Calculated properties

C20H17ClN2O4 (No. 1), at p = 2 GPa by SCAN (remark: doubtful) → mean electron effective mass 4.83 m_e